r²SCAN+rVV10 gives K4SI2 [I4/mmm] an energy separation between the two highest valence bands of 0.00 eV. r²SCAN predicts that KSbO3 [R-3] has a band gap pressure coefficient of 71.1 meV/GPa, a calculated ∂E_g/∂(ln V) of -5.00 eV, a calculated hydrostatic deformation potential of the lowest direct gap (dE/d ln V) of -5.29 eV and a hydrostatic bulk modulus of 70.3 GPa. r²SCAN predicts that AmLa3O7 [Cmcm, orthorhombic] has a μ_0M of 0.26 T. r²SCAN with spin–orbit coupling gives W2NaK3O8 [C2/c, monoclinic] an E_g (r2SCAN+SOC) of 5.59 eV.